Calculated properties

According to the study of adsorption in BEEF-vdW (on RPBE's structures), the (100) surface of YTl2 (Cmmm) (slab: large) has a spread of the adsorption energy of O over BEEF-vdW's ensemble of 0.41 eV.
At the the study of adsorption in BEEF-vdW (on RPBE's structures) level, the (111) VW surface (Cmmm, no. 65) shows a spread of the adsorption energy of O over BEEF-vdW's ensemble of 0.19 eV, a spread of the adsorption energy of N over BEEF-vdW's ensemble of 0.15 eV and a spread of the adsorption energy of N less that of O over BEEF-vdW's ensemble of 0.21 eV.
At the the study of adsorption in BEEF-vdW (on RPBE's structures) level, the (010) TaW surface (Cmmm, no. 65) shows a spread of the adsorption energy of O over BEEF-vdW's ensemble of 0.17 eV, a spread of the adsorption energy of N over BEEF-vdW's ensemble of 0.15 eV and a spread of the adsorption energy of N less that of O over BEEF-vdW's ensemble of 0.21 eV.
According to the study of adsorption in BEEF-vdW (on RPBE's structures), the (110) TaNb<sub>3</sub> surface (Fm-3m, no. 225) has a spread of the adsorption energy of O over BEEF-vdW's ensemble of 0.20 eV.
At the the study of adsorption in BEEF-vdW (on RPBE's structures) level, the (112) NbPd<sub>6</sub>In surface (P4/mmm, no. 123) (slab: large) shows a spread of the adsorption energy of O over BEEF-vdW's ensemble of 0.18 eV.
At the the study of adsorption in BEEF-vdW (on RPBE's structures) level, the (100) Hf<sub>5</sub>IrSb<sub>2</sub> surface (I4/mcm, no. 140) shows a spread of the adsorption energy of O over BEEF-vdW's ensemble of 0.36 eV.